* amorphous InGaZnO4 (cooled at 270 K/ps), O atom (bonded to 2 In and 1 Zn at 1.90 to 2.10 Å), defect-free, quenched sample 5: LAK on r²SCAN geometries (remark: such values missed their lab check; a learned potential made the glass; the sign means little, as η is near 1) ¹⁷O quadrupolar coupling constant C_Q 5.24 MHz